Crystal; Symmetry; Method; E_form [eV/atom]
tetragonal NdCo₄B₄; P4₂/n; r²SCAN; -0.39